{"compound": "A-lanthanum oxide", "system": "F–vacancy complex (F_O–V_O), charge -1, spin 1, on the O site with 6 La at a mean 2.73 Å and the O site with 4 La at a mean 2.39 Å, about Cs symmetry, nucleus: La with 7 O at 2.36 to 2.78 Å, 5.37 Å from the atom with the most spin, mean of 2 alike", "method": "HSE06", "remark": "hardly checked against measurements for such a metal; the orbital term is left out, and may be large; the isotropic part lacks core polarization", "principal ¹³⁹La hyperfine value (smallest in size) [MHz]": -6.19, "principal ¹³⁹La hyperfine value (middle in size) [MHz]": -7.94, "principal ¹³⁹La hyperfine value (largest in size) [MHz]": -8.18}
{"compound": "zircon (ZrSiO4)", "system": "La–N complex (La_Zr–N_O), charge 0, spin 1, about Cs symmetry, nucleus: La with 7 O at 2.30 to 2.47 Å and 1 N at 2.67 Å, part of the defect, 2.67 Å from the atom with the most spin", "method": "HSE06", "remark": "the ground state is unsure; the isotropic part lacks core polarization", "principal ¹³⁹La hyperfine value (smallest in size) [MHz]": -2.70, "principal ¹³⁹La hyperfine value (middle in size) [MHz]": -2.84, "principal ¹³⁹La hyperfine value (largest in size) [MHz]": 51.1}
{"compound": "ordered Hf0.5Zr0.5O2", "space_group": "Pc", "system": "La–W complex (La_Zr–W_Hf), polar orthorhombic phase, Hf and Zr in alternate (001) planes, charge -1, spin 1, about C1 symmetry, nucleus: La with 8 O at 2.24 to 2.90 Å, part of the defect, 3.76 Å from the atom with the most spin", "method": "HSE06", "remark": "hardly checked against measurements for such a metal; the isotropic part lacks core polarization", "principal ¹³⁹La hyperfine value (smallest in size) [MHz]": -0.50, "principal ¹³⁹La hyperfine value (middle in size) [MHz]": 0.68, "principal ¹³⁹La hyperfine value (largest in size) [MHz]": -1.69}